monoclinic ZrSnSe2Te2 in P2/m
functional: rev-vdW-DF2
bulk elastic modulus: 30 GPa

CoPdSi in P4/nmm, on the lattice of PdPtSi
functional: r2SCAN
computed band gap E_g: 0.00 eV

trigonal TaMoCN in P3m1
functional: r2SCAN
mean atomic volume: 10.7 Å³/atom

hexagonal NaGaSbH in P6_3mc
functional: HLE16
average electron effective mass: 0.10 mₑ

AuCu8 in I4/mmm
functional: r2SCAN
bulk elastic modulus: 162 GPa

WPd7 in I4/mmm, at 1.5 GPa
functional: PBEsol
mean atomic volume: 14.5 Å³/atom

Sn2Ge5Se7 in R-3m, +3% biaxial strain in the (0001) plane
functional: r2SCAN
(0001) out-of-plane strain: -2.509 %

tetragonal Sc-Ni-In compound Sc4NiIn3 in P4/mmm, AFM, alternating (100) planes
functional: r2SCAN
mean atomic volume: 20.7 Å³/atom

monoclinic HfTiS3Se in Cm
functional: r2SCAN+rVV10
remark: doubtful
average electron effective mass: 0.53 mₑ

tetragonal Be-Co-Ir-Al compound Be8CoIrAl2 in P-4m2, +1% strain along the [100] axis, no transverse cell relaxation
functional: r2SCAN
computed band gap E_g: 0.44 eV

cubic Ru-Pt-Rh-Al compound RuPtRhAl in F-43m
functional: MACE-MPA-0 (machine-learned potential)
mean atomic volume: 14.4 Å³/atom

FeCoB2 in P1
functional: PET-OMat-S (machine-learned potential)
bulk elastic modulus: 278 GPa

rhombohedral sodium silver arsenide Na3Ag3As2 in R-3m, uniaxial strain ∥ [1-100]: +3.6%
functional: PBEsol
strain-induced change in total energy: 2.869 meV atom⁻¹
σ_uniaxial (tensile > 0): 1.155 GPa

Zr2RhNiCu2In2 in P-4m2
functional: AM05
N(E) within ~0.2 eV of E_F: 0.641 states/eV per atom

hexagonal VW3S2Se6 in P-6m2
functional: PBEsol+DMFT
largest paramagnetic-state d-shell local moment at long times: 0.564 μ_B
instantaneous d-shell moment (maximum over sites): 1.870 μ_B
mass enhancement m*/m: 1.540

rhombohedral Mg-Ti-Ag-Zn compound MgTi4Ag2Zn in R-3m
functional: PET-OMat-S (machine-learned potential)
remark: without LO-TO splitting
highest optical phonon frequency at Γ: 284 1/cm

trigonal SiC in P3m1
functional: HSE06
computed minimum direct band gap: 3.899 eV
median of the optical transition energies: 8.889 eV
experiment: SiC (3C, F-43m): smallest direct gap = 6.0 eV (298 K)

triclinic C26H26I2N2S3 in P-1
functional: DSH
computed minimum direct band gap: 1.985 eV

cubic Hf-Ga-Ir compound HfGaIr2 in Fm-3m
functional: HSE06
remark: doubtful: the cell is unstable against strain in DFT
single-crystal elastic constant C11: -90.95 GPa
single-crystal elastic constant C12: 399.0 GPa
single-crystal elastic constant C44: 77.71 GPa

LiScHf2O6 in R3
functional: SevenNet-0+D3(BJ) (machine-learned potential)
E_form: -3.41 eV per atom

orthorhombic zinc tin sulfide ZnSnS2 in Pmmm
functional: r2SCAN
density: 5.069 g cm⁻³
nearest-neighbor distance averaged over all atoms: 2.616 Å
cell length a: 3.735 Å
b-axis lattice constant: 5.612 Å
c-axis lattice parameter: 11.64 Å
average distance from the Zn site to its 6 nearest neighbors: 2.628 Å

triclinic C22H18O2 in P-1, at 1 gigapascals
functional: SCC-DFTB+LJ (tight binding)
computed minimum direct band gap: 2.493 eV

monoclinic TiMo2Si3Ge3 in C2
functional: r2SCAN
mean atomic volume: 14.4 Å³/atom

orthorhombic Mn-Fe-Co-Ni compound MnFe2CoNi in Fmm2, +2% strain along the [010] axis, no transverse cell relaxation
functional: r2SCAN
N(E) within ~0.2 eV of E_F: 0.963 states/eV per atom
spin polarisation near the Fermi level: -26.01 %
largest atomic spin magnetic moment: 2.752 μ_B

Pd2AgS4 in P2/m
functional: PBEsol
E_form: -0.26 eV per atom

monoclinic molybdenum arsenide MoAs2 in C2/m, ε_biax = +1.2% in the (001) plane
functional: LDA
N(E) within ~0.2 eV of E_F: 0.409 states/eV per atom

tetragonal Ag2FeCuP2O8 in P-4, uniaxial strain ∥ [001]: +3%
functional: PBEsol+U
net magnetization: 0.36 μB/atom

orthorhombic Nb-Mo compound NbMo6 in Fmmm
functional: MS-PBEl
N(E) within ~0.2 eV of E_F: 0.508 states/eV per atom

Os5Ir in Amm2
functional: r2SCAN
N(E) within ~0.2 eV of E_F: 0.554 states/eV per atom

orthorhombic Y-Cu-Ga compound Y2Cu2Ga in Cmmm
functional: BEEF-vdW
mean atomic volume: 20.4 Å³/atom

tetragonal beryllium manganese telluride BeMn3Te4 in P-4m2, uniaxial strain ∥ [110]: +1.5%
functional: HSE06
largest atomic spin magnetic moment: 4.471 μ_B

Y2Pd6In in P-3m1
functional: HSE06
minimum optical phonon frequency ω_min at the Γ point (imaginary modes negative): 70.28 1/cm